Computed values

| Compound | System | Theory | Remark | Result |
|---|---|---|---|---|
| decomposition of chemisorbed or physisorbed CHOH to surface-bound HCO and H on Al/Ni-terminated NiAl(110) | - | rev-vdW-DF2 | not checked against measurements | reaction energy with each species adsorbed separately -0.55 eV |
| surface site with coordination number 5 on α-AlF$_{3}$(01$\bar{1}$2) | ligand transfer F* + BBr3 → Br* + BFBr2, which hands Br to a top Al atom (originally bonded to 5 F), 1.92 nm² surface cell | r2SCAN+rVV10 | not checked against measurements; the ligand ends on another atom | energy of the separated products relative to the separated reactants -0.31 eV; desorption energy of the product molecule 1.04 eV |